DFT results

According to PBE0-D3(BJ)//ωB97X-D3(BJ), gaseous RuI(CO) (name: carbonyliodoruthenium) (remark: not checked against measurements; probably a little low, as the bonds to iodine come out too short) has a VDE of the anion of 2.76 eV.